Simulation summary

Q: What does MACE-MPA-0 (machine-learned potential) give for SnGe2SiO8 (Pm, monoclinic)?
A: The ΔEf is -1.98 eV per atom.